Calculated properties

Ca5(BO3)3F in Cm / r²SCAN / magnetization M 0.00 μB per atom
Tb2TcAl in Fm-3m / r²SCAN+rVV10 (remark: 4f moments left out) / magnetization M 0.00 μB per atom
NaSi2N3 in Imm2 / HSE / magnetization M 0.00 μB per atom
BaAg2TiS4 in I-42m / r²SCAN / magnetization M 0.00 μB per atom
Sn3S2Cl2 in R-3m / r²SCAN+rVV10 / magnetization M 0.00 μB per atom
Ta3O7F in Pmmn / r²SCAN+rVV10 / magnetization M 0.00 μB per atom
SBr4 in Pmmn / r²SCAN+rVV10 / magnetization M 0.00 μB per atom
Zr2Ga in P63/mmc / GGA-PBEsol / magnetization M 0.00 μB per atom
PtTe2 in P-3m1 / vdW-DF-cx / magnetization M 0.00 μB per atom
LaGeBi in Cmcm / GGA-PBE / magnetization M 0.00 μB per atom
NbNi2Ir in Pmmn / GGA-PBEsol / magnetization M 0.00 μB per atom
MgIr2Zn in Fm-3m / GGA-PBEsol / magnetization M 0.00 μB per atom
CaZnNF in R-3m / r²SCAN / magnetization M 0.00 μB per atom
MgAl2As2Se2S2 in P-3m1 / optB86b-vdW / magnetization M 0.00 μB per atom
K2MgH2F2 in I4/mmm / r²SCAN+rVV10 / magnetization M 0.00 μB per atom
La4AuSbO4 in P4/mmm / r²SCAN / magnetization M 0.00 μB per atom
YScS3 in Pnma / r²SCAN / magnetization M 0.00 μB per atom
Li3(N3)Br2 in C2 / r²SCAN / magnetization M 0.00 μB per atom
Zn2HfTiN4 in I-4 / r²SCAN / magnetization M 0.00 μB per atom
Lu3Ni3Pb2 in Cmcm / r²SCAN+rVV10 / magnetization M 0.00 μB per atom
SrBe2 in P6/mmm / GGA-PBE / magnetization M 0.00 μB per atom
Li2Rh in P6/mmm / GGA-PBEsol / magnetization M 0.00 μB per atom
Zr2BN in Cmcm / r²SCAN / magnetization M 0.00 μB per atom
Hf6TlBi in Fm-3m / r²SCAN / magnetization M 0.00 μB per atom